DFT results

Formula  Space group  Case  Theory  Work function [eV]
Rh$_3$In  I4/mmm  (100) facet, 3.9 Å film  GGA-PBEsol  4.73